Calculated properties

With r²SCAN+rVV10, we obtain for Pb2Cu(OH)4Cl2 [P4mm] an energy separation to the next valence band of the same spin of 0.33 eV.
Calculations on TlFeSe2 [C2/m] with r²SCAN+rVV10 yield an energy separation to the next valence band of the same spin of 0.14 eV.
With DFT (r2SCAN), we obtain for Hf1 O3 Pu1 [Pnma, orthorhombic] an energy separation to the next valence band of the same spin of 0.00 eV.
With r²SCAN+rVV10, we obtain for Na1 Rb2 Se4 U1 [P2/m, monoclinic] an energy separation to the next valence band of the same spin of 0.05 eV.
Calculations on Br6 Pb1 U1 [C2/c, monoclinic] with r²SCAN+rVV10 yield an energy separation to the next valence band of the same spin of 0.00 eV and an energy distance to the opposite-spin VBM of 1.10 eV.
Calculations on Cl6 Cu1 Na3 [R-3m, rhombohedral] with r²SCAN+rVV10 yield an energy separation to the next valence band of the same spin of 0.07 eV.
Calculations on TlCeBr4 [C2/c] with r²SCAN+U yield an energy separation to the next valence band of the same spin of 0.00 eV and an energy distance to the opposite-spin VBM of 0.72 eV.
Calculations on calcium ferrite (CaFe$_2$O$_4$) [Pmmn, orthorhombic] with r²SCAN+U yield an energy separation to the next valence band of the same spin of 0.15 eV.